PBEsol gives Co4Cu (I4/m, tetragonal) a C13 of 185.3 GPa, a C33 of 302.5 GPa, a C44 of 154.3 GPa, a highest spin moment of any atom of 1.627 μB, a Poisson's ratio (Voigt–Reuss–Hill average) of 0.301 and a speed of sound (longitudinal, polycrystalline) of 6.205 km/s.

PBEsol predicts that Ba3IrO7 (P4/mbm, tetragonal) has a C13 of 68.00 GPa, a C33 of 161.4 GPa, a C44 of 52.71 GPa, a highest spin moment of any atom of 0.411 μB and a Poisson's ratio (Voigt–Reuss–Hill average) of 0.335.

PBEsol predicts that LaAuO (R-3m) has a C13 of 76.77 GPa, a C33 of 106.0 GPa, a C44 of 51.19 GPa, a Poisson's ratio (Voigt–Reuss–Hill average) of 0.348, a speed of sound (longitudinal, polycrystalline) of 3.751 km/s and a vt (polycrystal) of 1.813 km/s.

PBEsol gives SrHOBr (P63mc, hexagonal) a C13 of 20.18 GPa, a C33 of 62.55 GPa, a C44 of 10.02 GPa, a Poisson's ratio (Voigt–Reuss–Hill average) of 0.323, a speed of sound (longitudinal, polycrystalline) of 3.800 km/s and a vt (polycrystal) of 1.942 km/s.

PBEsol gives Pd5Ni2 (I4/mmm, tetragonal) a C13 of 183.9 GPa, a C33 of 243.4 GPa, a C44 of 100.1 GPa, a highest spin moment of any atom of 0.798 μB, a Poisson's ratio (Voigt–Reuss–Hill average) of 0.354 and a speed of sound (longitudinal, polycrystalline) of 5.082 km/s.

PBEsol predicts that Bi6O8S (R-3) has a C13 of 15.06 GPa, a C33 of 53.36 GPa, a C44 of 18.91 GPa and a Poisson's ratio (Voigt–Reuss–Hill average) of 0.200.

PBEsol gives NbCu2 (P6/mmm, hexagonal) a C13 of 99.17 GPa, a C33 of 371.5 GPa, a C44 of 63.80 GPa, a Poisson's ratio (Voigt–Reuss–Hill average) of 0.290, a speed of sound (longitudinal, polycrystalline) of 5.784 km/s and a vt (polycrystal) of 3.146 km/s.

PBEsol predicts that CaTlSbCl6 (P312) has a C13 of 12.29 GPa, a C33 of 14.14 GPa, a C44 of 7.51 GPa, a Poisson's ratio (Voigt–Reuss–Hill average) of 0.345, a speed of sound (longitudinal, polycrystalline) of 2.646 km/s and a vt (polycrystal) of 1.287 km/s.

PBEsol gives Hf2NbAg (P4/mmm, tetragonal) a C13 of 110.6 GPa, a C33 of 137.5 GPa, a C44 of 71.92 GPa and a Poisson's ratio (Voigt–Reuss–Hill average) of 0.391.

PBEsol predicts that Na3Sn2F6Cl (R-3c, rhombohedral) has a C13 of 9.45 GPa, a C33 of 31.51 GPa, a C44 of 6.82 GPa and a Poisson's ratio (Voigt–Reuss–Hill average) of 0.330.

PBEsol predicts that La2Zr2O5Te2 (I4/mmm, tetragonal) has a C13 of 54.73 GPa, a C33 of 73.97 GPa, a C44 of 32.79 GPa, a Poisson's ratio (Voigt–Reuss–Hill average) of 0.266, a speed of sound (longitudinal, polycrystalline) of 4.763 km/s and a vt (polycrystal) of 2.688 km/s.

PBEsol predicts that Sc2RhZn (P4/mmm, tetragonal) has a C13 of 87.56 GPa, a C33 of 132.7 GPa, a C44 of 58.87 GPa, a Poisson's ratio (Voigt–Reuss–Hill average) of 0.321, a speed of sound (longitudinal, polycrystalline) of 5.159 km/s and a vt (polycrystal) of 2.651 km/s.

PBEsol gives CaBiO3 (R3, rhombohedral) a C13 of 64.15 GPa, a C33 of 117.6 GPa, a C44 of 48.44 GPa and a Poisson's ratio (Voigt–Reuss–Hill average) of 0.308.

PBEsol gives Hf2Pt2GaBi (I-42d, tetragonal) a C13 of 111.0 GPa, a C33 of 205.4 GPa, a C44 of 68.15 GPa, a Poisson's ratio (Voigt–Reuss–Hill average) of 0.320, a speed of sound (longitudinal, polycrystalline) of 4.013 km/s and a vt (polycrystal) of 2.067 km/s.

r2SCAN predicts that CoNi5 (P-6m2, hexagonal) has a C13 of 122.5 GPa, a C33 of 388.6 GPa, a C44 of 71.42 GPa, a highest spin moment of any atom of 1.984 μB, a Poisson's ratio (Voigt–Reuss–Hill average) of 0.307 and a speed of sound (longitudinal, polycrystalline) of 6.139 km/s.

r2SCAN predicts that MnCo2Ge (P4/mmm, tetragonal) has a C13 of 167.9 GPa, a C33 of 283.7 GPa, a C44 of 147.2 GPa, a highest spin moment of any atom of 3.242 μB and a Poisson's ratio (Voigt–Reuss–Hill average) of 0.284. Measurements on MnCo2Ge (Fm-3m) find an ordered moment of 3.61 μB (for Mn, spin moment, neutron scattering).